First-principles data

formula; system; theory; remark; ΔE vs. the same capacitor with a polar film [meV per formula unit]; interfacial and field component of the energy relative to the capacitor with a polar film [J m⁻²]
a shorted capacitor of tetragonal (P42/nmc) Hf0.5Zr0.5O2 (100) between RuAl(110) electrodes; 8 cation planes thick, ordered alloy, clamped to the polar phase's lattice, pseudocubic indices, fourfold axis in the plane along the polar phase's long axis, CsCl-type RuAl strained to fit the film, abrupt single-domain model; RPBE on r²SCAN+rVV10 geometries; not checked against measurements; 66; 0.02
monoclinic P21/c HfO2 (001) film sandwiched between short-circuited Ru(0001) electrodes; 8 cation planes thick, clamped to the polar phase's lattice, twofold axis a along the polar phase's long axis, hcp Ru strained to fit the film, abrupt single-domain model; r²SCAN+rVV10; "not checked against measurements; the electrode is strained by up to 6.4%"; -22; 0.17